First-principles data

Calculations on the ligand transfer F* + AlCl2(CH3) → Cl* + AlFCl(CH3), which hands Cl to a top Ga atom (originally bonded to 3 F and 2 O) on fluorinated β-Ga2O3 (010) surface with an F coverage of 11.6 nm⁻² (1.37 nm² cell) with HSE06-D3(BJ)//r2SCAN+rVV10 (remark: not checked against measurements; the surface is metastable, as it has a lower form) yield a lowest bound-state energy found, referenced to the separated reactants of -3.18 eV and a reaction energy from the most stable bound state found to the separated products of 2.48 eV.